According to r²SCAN+rVV10, K3NpPu3S8 in R-3m has a magnetisation of 0.49 T.
According to r2SCAN, tetragonal Co14IrPt intermetallic in P4/mmm, #123 has a magnetisation of 1.77 T and a spin polarisation at Fermi level of -61 %.
According to r2SCAN, triclinic Pd7AgAu4 intermetallic in P-1, #2 has a magnetisation of 0.024 T and a spin polarisation at Fermi level of -20 %.
At the r²SCAN+U level, triclinic Na4Al3Cr(P2O7)4 in P1, #1 shows a magnetisation of 0.072 T.